{"compound": "V2Si4O11", "space_group": "P-1", "method": "r2SCAN+U", "E_form [eV atom⁻¹]": -2.9}
{"compound": "BaGaGeH", "space_group": "P3m1", "method": "r²SCAN", "E_form [eV atom⁻¹]": -0.6}
{"compound": "AgRhS₂", "space_group": "R3̄m", "method": "r²SCAN", "E_form [eV atom⁻¹]": -0.5}
{"compound": "InCr(BF₄)F₂", "space_group": "P1", "method": "r2SCAN+U", "E_form [eV atom⁻¹]": -2.6}
{"compound": "AgAu₂O₄", "space_group": "I4₁/a", "method": "r²SCAN", "E_form [eV atom⁻¹]": -0.2}
{"compound": "tetrarooseveltite (bismuth(III) arsenate)", "method": "r²SCAN", "E_form [eV atom⁻¹]": -1.4, "observed": "BiAsO4 (phase not stated): formation enthalpy -795.21 kJ/mol (298.15 K)"}
{"compound": "Ti₃NbO₈", "space_group": "C2/m", "method": "r2SCAN+U", "E_form [eV atom⁻¹]": -3.2}
{"compound": "EuHg₂", "space_group": "P6/mmm", "method": "r²SCAN", "E_form [eV atom⁻¹]": -0.6}
{"compound": "double perovskite NaNd₂IrO₆", "method": "r²SCAN", "E_form [eV atom⁻¹]": -2.5}
{"compound": "Ba₃Nb₂O₇", "space_group": "I4/mmm", "method": "r²SCAN", "E_form [eV atom⁻¹]": -3.1}
{"compound": "Ba₂WO₃F₄", "space_group": "Cc", "method": "r²SCAN", "E_form [eV atom⁻¹]": -3.5}
{"compound": "BaRuF₆", "space_group": "R3̄m", "method": "r²SCAN", "E_form [eV atom⁻¹]": -2.9}
{"compound": "Ca₂Ti₇O₁₆", "space_group": "R3̄", "method": "r²SCAN", "E_form [eV atom⁻¹]": -3.3}
{"compound": "ordered In₀.₅Ga₀.₅As₀.₅P₀.₅", "space_group": "R3m", "method": "r2SCAN+rVV10", "E_form [eV atom⁻¹]": -0.3}
{"compound": "BaCu2GeS4", "space_group": "P3121", "method": "r²SCAN", "E_form [eV atom⁻¹]": -1.0}
{"compound": "KGdP4O12", "space_group": "C2/c", "method": "r²SCAN", "E_form [eV atom⁻¹]": -2.6}
{"compound": "Mn₂Si(P₂O₇)₂", "space_group": "C2/c", "method": "r2SCAN+U", "E_form [eV atom⁻¹]": -2.5}
{"compound": "TlHgCl₃", "space_group": "Pnma", "method": "r2SCAN+rVV10", "E_form [eV atom⁻¹]": -1.0}
{"compound": "InMoF₆", "space_group": "R3̄", "method": "r2SCAN+U", "E_form [eV atom⁻¹]": -2.8}
{"compound": "titania-II", "method": "r²SCAN", "E_form [eV atom⁻¹]": -3.3, "observed": "TiO2 (phase not stated): formation enthalpy -218 kcal/mol (298 K)"}
{"compound": "LiCaAlF6", "space_group": "P-31c", "method": "r²SCAN", "E_form [eV atom⁻¹]": -3.9}
{"compound": "Sr₆BiAl(BO₃)₆", "space_group": "R3̄", "method": "r²SCAN", "E_form [eV atom⁻¹]": -2.9}
{"compound": "Ca2CoSi2O7", "space_group": "P-421m", "method": "r2SCAN+U", "E_form [eV atom⁻¹]": -3.0}
{"compound": "magnesium silicon phosphide", "space_group": "Pna2₁", "method": "r²SCAN", "E_form [eV atom⁻¹]": -0.5}
{"compound": "pyrochlore Er₂V₂O₇", "method": "r2SCAN+U", "E_form [eV atom⁻¹]": -3.3}
{"compound": "ordered CdSnSb₀.₅P₁.₅", "space_group": "C2", "method": "r2SCAN+rVV10", "E_form [eV atom⁻¹]": -0.1}
{"compound": "rhodium tribromide", "space_group": "C2/m", "method": "r2SCAN+rVV10", "E_form [eV atom⁻¹]": -0.6, "observed": "formation enthalpy -209.3 kJ/mol (298 K)"}
{"compound": "MnBO₃", "space_group": "C2/c", "method": "r2SCAN+U", "E_form [eV atom⁻¹]": -2.3}
{"compound": "Cs₃MnO₃", "space_group": "P1̄", "method": "r²SCAN", "E_form [eV atom⁻¹]": -1.7}
{"compound": "ordered Ba₀.₅Sr₀.₅ZrO₃", "space_group": "Cmmm", "method": "r²SCAN", "E_form [eV atom⁻¹]": -3.6}
{"compound": "AlCrSbO₆", "space_group": "P4₂nm", "method": "r2SCAN+U", "E_form [eV atom⁻¹]": -2.3}
{"compound": "BaHgO₂", "space_group": "R3̄m", "method": "r²SCAN", "E_form [eV atom⁻¹]": -1.8}